formula	system	method	Bader charge of Si (one atom 1.8 Å from the defect's centre) [e]	Bader charge of Si (mean over 2 atoms 2.2 Å from the defect's centre) [e]	Bader charge of C (mean over 4 atoms 2.6 Å from the defect's centre) [e]	Bader charge of Si (mean over 2 atoms 2.8 Å from the defect's centre) [e]	Bader charge of Si (one atom 3.0 Å from the defect's centre) [e]	Bader charge of Si (one atom 3.2 Å from the defect's centre) [e]
4H-carborundum	sulfur substitutional on carbon neighboring interstitial fluorine, 4H, q = +1, C site (4 × Si at 1.88–1.90 Å)	r2SCAN	2.74	2.70	-2.68	2.76	2.72	2.74